Computed values

Task: estimate the r2SCAN meta-GGA result for Sc2MoRu3 (space group Cmmm).
Answer: elastic constant (C11) 303 GPa, elastic constant (C12) 149 GPa, elastic constant (C13) 94.3 GPa, elastic constant (C22) 309 GPa, elastic constant (C23) 127 GPa and elastic constant (C33) 338 GPa

Q: What does r2SCAN meta-GGA give for Li4 Pu3 S8 Y1 (space group R-3m, rhombohedral)?
A: The energy above hull is 7 meV/atom, the cohesive energy is 4.70 eV/atom, the density is 5.40 g/cm³ and the formation energy with spin-orbit coupling is -1.952 eV/atom.

Task: estimate the r2SCAN meta-GGA result for Ag1 Pt2 Y1 (space group I4/mmm, tetragonal).
Answer: mean interband ε2 from 800 to 2500 nm 16

Q: What does r2SCAN meta-GGA give for titanium iodate (space group P-1, triclinic)?
A: The shear modulus is 15.3 GPa, the Young's modulus is 38.7 GPa, the Poisson ratio is 0.26, the density is 4.77 g/cm³, the hydrostatic bulk modulus is 23.9 GPa and the universal anisotropy index is 6.1.
Experiment gives Ti(IO3)4 (phase not stated) a density of 4.08 g/cm³ (305 K, pycnometry).